First-principles data

As1 Hf2 N1 (P6<sub>3</sub>/mmc)
functional: r²SCAN
formation energy: -1.42 eV per atom

TlBO2 (P21)
functional: r²SCAN+rVV10
formation energy: -1.93 eV per atom

Ca3 Ge3 Sr2 (Fmmm)
functional: r²SCAN
formation energy: -0.70 eV per atom

H4 Li2 Mg1 (Pbam)
functional: r²SCAN+rVV10
formation energy: -0.37 eV per atom